DFT results

| compound | symmetry | theory | absorption of a small sphere in water (400 to 700 nm) [μm²/μm³] | absorption of a small sphere in water (700 to 1350 nm) [μm²/μm³] |
|---|---|---|---|---|
| LaNi3Cu2 | Cmmm | DFT (r2SCAN) | 18 | 3.8 |
| Ti4NSe5 | C2/m | DFT (r2SCAN) | 17 | 5.1 |